ordered NiGe0.25Si0.75 in P21/m, (012) surface plane, nonmagnetic calculation by r²SCAN -> specific surface energy 1.6 J/m2
WGeAs in C2/m, (10-1) surface plane by GGA-PBEsol -> specific surface energy 1.5 J/m2
Hf(SO4)2 in Pnma by r2SCAN+rVV10 -> magnetization M 0.0 μB per atom
ordered Cd0.8Zn0.2S in Cmc21 by TASK -> calculated Eg^dir − Eg (TASK) 0.00 eV
KGe3As3 in Pnma by Boltzmann equation in r2SCAN -> off-diagonal share of the lattice thermal conductivity at 300 K from r2SCAN Boltzmann transport 4.37 %, κL,max/κL,min (r2SCAN, 300 K) 10.46, minimum over directions of the r2SCAN lattice thermal conductivity (LTC) at 300 K 0.49 W/(m·K), mode-averaged phonon linewidth normalized by frequency at 300 K with the r2SCAN meta-GGA 1.5 %, lattice thermal conductivity (κxx + κyy + κzz)/3 at 300 K (r2SCAN, BTE) 2.15 W/(m·K)
CuNiV4O12 in C2 by r2SCAN+U, with HSE06's ε∞ -> static dielectric constant ε0 9
CaCuIn2 in Cmcm, (010) surface plane by r²SCAN -> specific surface energy 0.7 J/m2
Fe9Co7 in Pm-3m by r²SCAN -> bandwidth of hyperbolic dispersion 0.00 eV, C* value in CIELAB colour space 2, lightness in CIE L*a*b* colour space 77, CIELAB red–green component 2, yellowness (b*) 0.0, lowest plasma energy ħω_p over all polarisations 6.57 eV
ScPtGe in Pnma by r²SCAN -> ΔHf -1.1 eV/atom
Sm2V2O7 in Fd-3m by r2SCAN+U -> elastic shear modulus 88 GPa, Young modulus 231 GPa
ZrGe2O6 in P-31m by r2SCAN+rVV10 -> elastic shear modulus 127 GPa, Young modulus 324 GPa
Cu2NiSiO5 in C2/c, temperature: 300 by Boltzmann equation in r2SCAN+U -> mode-averaged phonon linewidth normalized by frequency at 300 K in r2SCAN with a Hubbard U correction 3.3 %, proportion of κ_lat carried by intermode tunnelling at 300 K calculated with r2SCAN+U 16.52 %
Ca3Al2Sb4 in Pnnm, (121) surface plane by r²SCAN -> specific surface energy 0.6 J/m2
Sc5Sb3 in P63/mcm by r²SCAN -> mean atomic volume 23 Å³ per atom
Th2N2Se in P-3m1 by Boltzmann equation in r2SCAN -> off-diagonal share of the lattice thermal conductivity at 300 K from r2SCAN Boltzmann transport 0.39 %, κL,max/κL,min (r2SCAN, 300 K) 2.4, minimum over directions of the r2SCAN lattice thermal conductivity (LTC) at 300 K 7.95 W/(m·K), mode-averaged phonon linewidth normalized by frequency at 300 K with the r2SCAN meta-GGA 0.7 %, lattice thermal conductivity (κxx + κyy + κzz)/3 at 300 K (r2SCAN, BTE) 15.36 W/(m·K)
Sc5AsSe5 in C2/m by r²SCAN -> bulk elastic modulus 75 GPa
Sc3MgAg4 in P4/mmm by r²SCAN -> calculated energy gap 0.0 eV
Cu2Ta4O11 in C2/c by HSE -> electronic part of the relative permittivity (εel) 5.03, lowest zone-centre optical mode frequency 41 cm⁻¹, highest zone-centre vibrational frequency including the LO shift 919 cm⁻¹
CaNi3 in R-3m by r2SCAN+rVV10, from the optical spectrum -> ħω_p (Drude) 3.16 eV
Cu2ZnIn2S5 in Cm by r2SCAN+rVV10 -> elastic shear modulus 28 GPa, Young modulus 74 GPa
ZnGaPS in R3m by HSE06+D3 -> electronic part of the relative permittivity (εel) 6.83, lowest zone-centre optical mode frequency 76 cm⁻¹, highest zone-centre vibrational frequency including the LO shift 422 cm⁻¹
BeGeP2 in I-42d by r2SCAN's bands fitted to HSE06's (with spin-orbit coupling) -> energy gap Eg of the band structure used, at the HSE06+SOC level 1.56 eV
TeSe5 in C2 by r2SCAN+rVV10 -> bulk elastic modulus 22 GPa
Cu2HgSiTe2Se2 in C2 by r2SCAN+rVV10 -> bulk elastic modulus 62 GPa
ordered Mg0.5Cd0.5S in Pmn21 by r2SCAN+rVV10 -> mean atomic volume 24 Å³ per atom
Ca4Hg3Bi in I4/mmm, (100) surface plane by r²SCAN -> work function φ 3.2 eV
DyTaO4 in P2/c by r2SCAN0 -> ΔHf -3.6 eV/atom
TaAu3 in P4/nmm by r²SCAN -> density ρ 18.24 g/cm^3, signed distance to the hull of all other phases (positive above) 8 meV/atom, cohesive energy Ec 4.62 eV/atom, density of states at the Fermi energy 0.38 per eV per atom
antiperovskite Ca3SbN, (100) surface plane by r2SCAN+rVV10 (remark: may be polar) -> specific surface energy 1.2 J/m2
Nb7Mo5 in Cmmm by r²SCAN -> electrical resistivity of a square nanowire 8 nm wide at 300 K (r2SCAN, with any SOC correction) 14.8 μΩ cm, r2SCAN Drude scattering time τ of electrons at 300 K, including any SOC correction 11.0 fs, phonon-limited resistivity at 77 K from the Ziman formula (r2SCAN, including any spin-orbit correction) 1.03 μΩ cm, Drude plasma frequency from r2SCAN, SOC-corrected where applicable 7.44 eV, temperature coefficient of the phonon-limited resistivity at 300 K (r2SCAN, with any spin-orbit correction) 0.372 % per K, resistivity anisotropy ρ_max/ρ_min 1.47
TmTe5 in Cmcm by vdW-DF-cx -> ΔHf -0.5 eV/atom
Hf5Al2C3 in R-3m by Ziman's formula (on r2SCAN's electron-phonon coupling, with PBEsol's spin-orbit correction) -> temperature coefficient of the phonon-limited resistivity at 300 K 0.392 % per K